DFT results

At the GGA-PBEsol level, the (110) facet of H4NBr phase IV (11.2 Å film) shows a CBM depth below vacuum of 1.81 eV.
According to r²SCAN, the (100) facet of Si2CGe (Pmn21) (6.7 Å film) has a CBM depth below vacuum of 4.56 eV.